crystal & symmetry & method & remark & energy of mixing from BaLaNSe and SrLaNSe in the Pca21 structure [meV/atom] \\
\hline
BaSrLa$_{2}$N$_{2}$Se$_{2}$ & Pc & HSE & doubtful: it includes the strain energy of another functional's geometry & 8.470 \\
Ba3SrLa4N4Se4 & P1 & HSE & doubtful: it includes the strain energy of another functional's geometry & 5.778 \\
BaSr$_{3}$La$_{4}$N$_{4}$Se$_{4}$ & P1 & sX-LDA & doubtful: it includes the strain energy of another functional's geometry & 8.709 \\